Compound & Symmetry & System & Method & Index of refraction of the film at 273 nm & 273 nm k value of the film \\
\hline
orthorhombic PdSe2 & Pbca & gap: HSE06, wavelength: 273, period: 110, width: 33, height: 165 & r2SCAN with the gap of HSE06, with independent particles & 1.98 & 1.78 \\